(112̄0)-oriented AlIn₄P₂As₃ surface [R3m], 4.2 Å thin film; r2SCAN; calculated band gap 2.06 eV
Y-Ni-Al compound YNiAl [P6̄2m], (101̄0) slab, 6.0 Å thin film; r2SCAN; calculated band gap 0.00 eV
AuIn2Sn2 [Fmm2], (010) surface, 4.9 Å film; PBE; calculated band gap 0.00 eV
(101̄0)-oriented w-indium mononitride surface, 6.1 Å thin film; PBE; calculated band gap 0.61 eV; vs measured: bulk InN (P63mc): band gap = 0.7 eV (approximate)